Compound & Space group & System & Functional & Result \\
\hline
ordered CdS$_{0.2}$Te$_{0.8}$ (11$\bar{2}$0) surface & R3m, #160 & 6.8 Å thin film & GGA-PBEsol & theoretical VBM–CBM gap 1.50 eV \\
HfZrSn & P4/nmm & (100) surface, 4.1 Å film & GGA-PBEsol & E$_{surf}$ 1.80 J/m^2 \\